- InGa<sub>3</sub>N<sub>3</sub>Sb (Pmm2, #25), uniaxial strain ∥ [100]: -0.8%: PBE near-Fermi-level density of states (DOS, window half-width ≈ 0.2 eV) 0.138 states/eV per atom, energy difference ΔE with respect to the unstrained lattice 0.313 meV/atom, uniaxial stress σ (positive in tension) -0.965 GPa
- TaMoSe<sub>4</sub>, nanosheet: r2SCAN+rVV10 (remark: doubtful: it includes the strain energy of another functional's geometry) enthalpy of formation -0.75 eV per atom
- Au<sub>4</sub>InBi (R3, #146), uniaxial strain ∥ [0001]: -1.5%: LDA (remark: doubtful) energy difference ΔE with respect to the unstrained lattice 1.118 meV/atom
- Pb<sub>3</sub>Zr<sub>2</sub>TiO<sub>9</sub> (Amm2, #38), -1.5% equibiaxial strain in (001), other strain components zero: SevenNet-l3i5+D3(BJ) (machine-learned potential) energy difference ΔE with respect to the unstrained lattice 6.699 meV/atom, average in-plane stress (tensile positive) -5.242 GPa
- InAlSb<sub>2</sub> (R3m, #160), under +4.5% shear between [1-100] and [0001]: PET-OMat-S (machine-learned potential) energy difference ΔE with respect to the unstrained lattice 3.914 meV/atom, shear stress σ<sub>s</sub> 0.831 GPa
- IrAsS (Pmn2<sub>1</sub>, #31): LDA calculated band-gap energy 0.86 eV
- orthorhombic ZnSiN2 (Pna21): PBE V/N 10.5 Å3/atom
- Bi<sub>2</sub>MnFeO<sub>6</sub> (R3, #146), biaxial ε<sub>∥</sub> = +2%, (0001) plane: PBEsol out-of-plane strain normal to (0001) -2.549 %
- Fe<sub>2</sub>PtPd<sub>9</sub> (P4/mmm, #123): RPBE V/N 15.3 Å3/atom
- Sb<sub>2</sub>Ti<sub>2</sub>V<sub>2</sub>O<sub>11</sub> (C2/m, #12): PBE+U V/N 12.3 Å3/atom
- anti-CdCl2-type Cs2O (R-3m), -3.6% biaxial strain in the (0001) plane, other dimensions held: MS2 orientationally averaged effective hole mass (harmonic average) 2.208 m₀, energy difference ΔE with respect to the unstrained lattice 9.690 meV/atom, average in-plane stress (tensile positive) -1.278 GPa
- SiGe (P-3m1, #164), uniaxial strain ∥ [0001]: -4.5%: r2SCAN calculated minimum direct energy gap 0.335 eV
- CuCd (Pm-3m), +1% biaxial strain in the (001) plane: r2SCAN V/N 15.8 Å3/atom
- CrMnP2S6 (C2): LDA magnetization M 0.70 μB per atom
- B5N2As3 (Imm2): PET-MAD-S 1.6 (machine-learned potential) (remark: without LO-TO splitting) highest phonon wavenumber at q = 0 (without LO–TO splitting) 949 cm⁻¹
- SnSi<sub>5</sub>C<sub>6</sub> (P3m1, #156), biaxial ε<sub>∥</sub> = -4.5%, (0001) plane: GFN1-xTB (tight binding) average electron effective mass 1.09 m₀